Calculations on an O atom (bonded to 2 Ga and 1 Zn; 3.44 Å from the defect) at interstitial H (charge +1; as a hydroxyl; nearest metals Zn at 2.3 Å, In at 2.7 Å, In at 2.7 Å, In at 2.8 Å and Zn at 3.0 Å) in amorphous InGaZnO4 (cooled at 3 K/ps) with LAK on r²SCAN geometries (remark: such values missed their lab check; a learned potential made the glass) yield a ¹⁷O quadrupole coupling C_Q (eQV_zz/h) of 4.66 MHz.